Simulation summary

formula  symmetry  system  method  result
RbCaAu2As2  P63/mmc  -  r2SCAN  volume per atom 26 A^3/atom
RbCo3In4  R-3m  -  a learned potential, on a structure that the potential relaxed and DFT didn't  volume of the MLFF-optimized structure without DFT optimization 22.25 A^3/atom; MLFF formation energy E_form of the MLFF-optimised structure without DFT re-optimisation -0.014 eV per atom; machine-learned force field energy above the hull of competing phases (MLFF-optimised geometry, not optimised by DFT) 82 meV atom⁻¹
Sc₂B₂Cl  P6₃/mmc, no. 194  face: (0 0 1)  r2SCAN  weighted surface energy of the Wulff shape 0.99 J/m2; surface area fraction of the dominant form on the equilibrium crystal shape 55 %; flatness of the equilibrium crystal shape 2.65; elongation of the equilibrium crystal shape 1; Wulff crystal sphericity 0.79; formation energy at a particle size of 5 nm -1.086 eV per atom
Li2CoSiO4  Pmn21  neutral O vacancy, O-rich  r2SCAN+U  E_f 5.9 eV